Simulation summary

We ran r2SCAN meta-GGA on a neutral Sn-on-Hf antisite (6-fold site) in Hf3SnN2 in P6_3/mmc (36-atom host supercell) and found that its density of states within about 0.4 eV of the Fermi energy is 0.269 states/eV per atom.
When a 2D sheet of ordered NbMoS1.5Se2.5 in Cm (1L) is calculated with r2SCAN+D3(BJ), the calculated Eg^dir is 0.250 eV.
We ran DFT (PBEsol) on SbGaS2Te in Cc and found that its ΔHf is -0.35 eV/atom.
When Cs2TcBr4I2 in I4/mmm is calculated with vdW-DF3-opt1 (remark: doubtful: a missing or small moment may come from starting with too little spin, or none), the density of states within about 0.4 eV of the Fermi energy is 0.882 states/eV per atom.
When O on the N site (site 4 of 7) in Hf4Zr2TiN7 in R3m (with 4.76% oxygen) is calculated with WC, the density of states within about 0.4 eV of the Fermi energy is 0.331 states/eV per atom.
When a neutral Se-on-Te antisite (site 1 of 3) in HgAl2SeTe3 in P1 (35-atom cell) is calculated with HSE06 hybrid DFT, the calculated widest band gap in the vicinity of the Fermi level is 1.915 eV and the calculated electronic gap between occupied and empty levels is 1.915 eV.
When Y3In3Se5S in Cm is calculated with PET-OMat-S (machine-learned potential), the volume is 28.7 Å³/atom.
We ran HSE06 hybrid DFT on a neutral S vacancy defect (next to 4 La) in LaHS2 in P2_1/m (32-atom host supercell) and found that its calculated widest band gap in the vicinity of the Fermi level is 2.955 eV, its calculated electronic gap between occupied and empty levels is 0.280 eV, its total magnetic moment per cell is 0.000 Bohr magnetons and its largest local magnetic moment (spin contribution) is 0.012 Bohr magnetons.
When P on the O site (4-fold site) in SrSnO3 in Imma (with 2.78% phosphorus) is calculated with HSEsol, the calculated widest band gap in the vicinity of the Fermi level is 1.557 eV, the calculated electronic gap between occupied and empty levels is 1.557 eV, the total magnetic moment per cell is 1 Bohr magnetons and the largest local magnetic moment (spin contribution) is 0.485 Bohr magnetons. As measured, undoped SrSnO3 (Pnma) has a band gap of 4.0 eV (approximate value).
When Ag4TeO5(0 0 1) in I4/m (film 5.9 angstroms in thickness) is calculated with DFT (PBEsol), the WF is 5.07 eV.
We ran DFT (PBEsol) on Cr on the W site in WIrO4 in Cmmm (1/4 substitution) and found that its ΔE_sub is -0.18 eV.
We ran WC on PdTeI in P4_2/mmc (remark: doubtful) and found that its density of states within about 0.4 eV of the Fermi energy is 0.401 states/eV per atom.
We ran DFT (PBEsol) on Nb8Pd(0 0 1) in Fmmm (film 13.7 angstroms in thickness) and found that its surface energy γ is 2.67 J/m².
We ran DFT-LDA on Mn on the Zn site (site 3 of 4) in Cd3Zn4O7 in Cm (1/12 substitution) (remark: doubtful: it includes the strain energy of another functional's geometry) and found that its ΔE_sub is 0.16 eV.
We ran vdW-DF2 on Sc3NiAl3Si2(10-10) in P-62m (film 11.3 angstroms in thickness) and found that its density of states within about 0.2 eV of the Fermi energy is 0.378 states/eV per atom.
We ran r2SCAN meta-GGA on ordered Hf0.5Zr0.5Pt in P4mm and found that its calculated band-gap energy is 0.00 eV.